DFT results

formula; symmetry; system; method; remark; result
BaVS3; -; (110) film, about 11 Å thick; SOGGA; -; "density of states within about 0.2 eV of the Fermi level 0.645 states/eV per atom; spin polarisation near the Fermi level 69.79 %; largest spin moment on one atom 0.717 μB"
Ba2Mn3As2O2; I4/mmm, tetragonal; -; DFT-HSE06; not the ground state; "density of states within about 0.2 eV of the Fermi level 0.309 states/eV per atom; spin polarisation near the Fermi level -42.69 %; largest spin moment on one atom 3.913 μB"
YRh2B2C; I4/mmm, tetragonal; -; DFT (LDA); -; density of states within about 0.2 eV of the Fermi level 0.349 states/eV per atom
LaZnSi; I-4m2, tetragonal; -; DFT (LDA); -; density of states within about 0.2 eV of the Fermi level 0.593 states/eV per atom
Se(100); Cmcm, orthorhombic; 12.4 Å thin film; DFT-HSE06; doubtful; density of states within about 0.2 eV of the Fermi level 0.189 states/eV per atom
Sc2Se(100); Pnma, orthorhombic; 10.8 Å thin film; DFT-r2SCAN; -; density of states within about 0.2 eV of the Fermi level 0.939 states/eV per atom
Sr2Au3Ga6(10-10); P-62m, hexagonal; 20.3 Å thin film; r²SCAN+rVV10; -; density of states within about 0.2 eV of the Fermi level 0.376 states/eV per atom
NbRh(101); P4/mmm, tetragonal; 4.6 Å thin film; r²SCAN+D3(BJ); doubtful: the cells may differ in a second way, such as a distortion that only some of them made, so their differences needn't come from the stated change; density of states within about 0.2 eV of the Fermi level 1.167 states/eV per atom
YScAu2Ga2(11-20); P-3m1, trigonal; 4.4 Å thin film; r²SCAN+SOC; -; density of states within about 0.2 eV of the Fermi level 0.844 states/eV per atom
Sc2Ni2In; P4/mbm; (100) surface, 3.5 Å film; DFT-r2SCAN; doubtful; density of states within about 0.2 eV of the Fermi level 0.717 states/eV per atom
Ca4IrZn(001); C2/c, monoclinic; 5.5 Å thin film; DFT (LDA); -; density of states within about 0.2 eV of the Fermi level 0.687 states/eV per atom
MgScPt(001); Pnma, orthorhombic; 16.5 Å thin film; DFT-HSE06; -; density of states within about 0.2 eV of the Fermi level 0.475 states/eV per atom
CoPt(101); P4/nmm, tetragonal; 10.0 Å thin film; HSE12s; doubtful: the cells may be in different spin or electronic states, so their differences needn't come from the stated change; "density of states within about 0.2 eV of the Fermi level 0.367 states/eV per atom; spin polarisation near the Fermi level -10.48 %; largest spin moment on one atom 2.516 μB"
W5Mo3; P4/mmm; -; DFT-r2SCAN; doubtful; density of states within about 0.2 eV of the Fermi level 0.428 states/eV per atom
ZrCoGe; P4/nmm; -; DFT-r2SCAN; -; density of states within about 0.2 eV of the Fermi level 0.747 states/eV per atom
LaRhPdP2; P4/nmm; (100) surface, 8.4 Å film; DFT-r2SCAN; -; density of states within about 0.2 eV of the Fermi level 0.562 states/eV per atom